First-principles data

When NaCaIrH6 (space group P4/nmm) (-0.8% biaxial strain in the (001) plane) is calculated with HSE06, the calculated smallest valence-to-conduction band gap at the same k-point is 4.811 eV, the strain-induced change in total energy is 0.808 meV atom⁻¹ and the avg. in-plane stress (+ = tension) is -0.794 GPa.
When IrIn3O (space group #167) is calculated with SevenNet-0 (machine-learned potential), the wavenumber of the lowest-lying optical phonon at the Brillouin zone centre (negative if imaginary) is -81.08 cm^-1.
We ran HISS on Mo7Ru (space group Im-3m) and found that its bulk modulus K is 305 GPa.
We ran r2SCAN on Hf2ZrBaO7 (space group #5) (remark: doubtful) and found that its electron effective mass m* is 1.55 m_0.
When Ni2Co20FeMn (space group #38) is calculated with HSE06, the electronic DOS in a window of about ±0.4 eV centered on the Fermi energy is 0.347 states/eV per atom, the spin polarization ratio near the Fermi energy is -43.14 % and the largest local spin magnetic moment μ_spin is 3.602 Bohr magnetons.
When TaSr2O4 (space group #139) (+3% uniaxial strain along [100]) is calculated with PET-MAD-S 1.6 (machine-learned potential), the strain-induced change in total energy is 8.807 meV atom⁻¹ and the σ_uniaxial (tensile > 0) is 6.286 GPa.
When krypton (space group #229) is calculated with rVV10, the calculated E_gap is 6.74 eV. In experiments on Kr (solid, Fm-3m), the band gap is 11.7 eV (from Wannier series limit, n=2 and 3 lines, optical exciton series).
When In4Ga3As4Sb3 (space group #160) (at 2 GPa) is calculated with HSE06, the calculated smallest valence-to-conduction band gap at the same k-point is 0.613 eV.